Relaxed structures from a DFT study of the reaction TiF4* → TiF3* + F* on Al-terminated Al3Ti(110) precovered with 17.1 H per nm²

They can include metastable forms and reference structures, such as a clean host or a free molecule. Learned potentials proposed many of the starting structures, and made any amorphous part.

A slab (Al66H24Ti18), relaxed in rev-vdW-DF2 with the first 48 atoms held:
108
Lattice="10.842 0 0 -2.7105 12.9145 0 0 0 25" pbc="T T F"
Al 1.355 2.152 6
Al 4.066 2.152 6
Al 6.776 2.152 6
Al 9.487 2.152 6
Al -1.355 6.457 6
Al 1.355 6.457 6
Al 4.066 6.457 6
Al 6.776 6.457 6
Al -1.355 10.762 6
Al 1.355 10.762 6
Al 4.066 10.762 6
Al 6.776 10.762 6
Al 0 0 7.355
Ti 2.711 0 7.355
Al 5.421 0 7.355
Ti 8.132 0 7.355
Ti 0 4.305 7.355
Al 2.71 4.305 7.355
Ti 5.421 4.305 7.355
Al 8.132 4.305 7.355
Al 0 8.61 7.355
Ti 2.711 8.61 7.355
Al 5.421 8.61 7.355
Ti 8.131 8.61 7.355
Al 1.355 2.152 8.71
Al 4.066 2.152 8.71
Al 6.776 2.152 8.71
Al 9.487 2.152 8.71
Al -1.355 6.457 8.71
Al 1.355 6.457 8.71
Al 4.066 6.457 8.71
Al 6.776 6.457 8.71
Al -1.355 10.762 8.71
Al 1.355 10.762 8.71
Al 4.066 10.762 8.71
Al 6.776 10.762 8.71
Ti 0 0 10.066
Al 2.711 0 10.066
Ti 5.421 0 10.066
Al 8.132 0 10.066
Al 0 4.305 10.066
Ti 2.71 4.305 10.066
Al 5.421 4.305 10.066
Ti 8.132 4.305 10.066
Ti 0 8.61 10.066
Al 2.711 8.61 10.066
Ti 5.421 8.61 10.066
Al 8.131 8.61 10.066
Al 4 2.181 11.339
Al 4.011 6.431 11.342
Al 1.327 2.163 11.424
Al 6.773 2.163 11.357
Al 9.461 2.156 11.373
Al 9.438 6.439 11.42
Al 6.745 6.489 11.428
Al 6.798 10.8 11.442
Al 1.312 6.436 11.451
Al -1.343 10.738 11.45
Al 4.093 10.723 11.46
Al 1.367 10.767 11.451
Al 5.32 0.088 12.67
Al 10.778 0.15 12.689
Al 8.056 4.445 12.691
Al 5.34 8.41 12.739
Al -0.067 8.471 12.678
Ti 8.076 0.037 12.834
Ti -0.076 4.291 12.794
Ti 2.66 8.629 12.842
Ti 5.414 4.352 12.872
Ti 8.087 8.618 12.882
Ti 2.656 0.017 12.96
Al 2.678 4.225 12.975
H 5.603 2.581 13.11
H 7.671 1.615 13.63
H 9.285 3.71 13.802
H 6.58 9.183 13.877
H 3.843 12.608 13.92
Al 3.945 6.432 13.987
H 1.196 8.871 13.991
H -1.511 12.366 13.965
Al 1.208 2.245 14.083
Al 4.031 2.157 14.069
Al 1.347 6.372 14.153
Al -1.312 6.461 14.18
Al -1.551 10.59 14.191
Al 3.873 10.622 14.193
Al 1.185 10.798 14.182
Al 6.546 11.038 14.213
Al 9.43 1.954 14.251
H 7.955 7.554 14.3
H -0.031 5.043 14.421
Al 6.717 6.275 14.429
H 3.234 9.014 14.53
H 0.611 12.384 14.545
H 2.499 1.071 14.555
Al 6.677 2.835 14.61
H 8.598 9.072 14.559
H 5.858 12.704 14.579
H 5.492 4.226 14.713
H 8.444 5.707 15.235
H 0.101 7.022 15.219
H -0.173 10.284 15.245
H 5.415 1.842 15.309
H 5.22 10.421 15.285
H 2.55 11.178 15.254
H 7.896 11.21 15.269
H 8.145 2.691 15.528
H 6.239 6.728 15.904
